Crystal, Space group, Method, Remark, "Energy of mixing ΔE_mix (reference states: CaGa4O7 and CaAl4O7, both in space group C2/c) [meV/atom]"
CaAl2Ga2O7, P-1, SCAN+rVV10, doubtful: it includes the strain energy of another functional's geometry, 3.177